DFT results

crystal & symmetry & case & method & remark & result \\
\hline
BaSrF2 & R-3m & +3% biaxial strain in the (0001) plane & HSE12s & without LO-TO splitting & ω_max(Γ) 282 1/cm \\
CsH2I & No. 59 & +2.4% biaxial strain in the (001) plane, other dimensions held & GW (G0W0@LDA) & - & theoretical bandgap energy 6.48 eV \\
Sr3Sc2Cu2O5Te2 & I4/mmm & - & DD-PBE0 & - & theoretical bandgap energy 2.93 eV \\
CrGe & No. 198 & +1.5% biaxial strain in the (001) plane & PBEsol & without LO-TO splitting & ω_max(Γ) 327 1/cm \\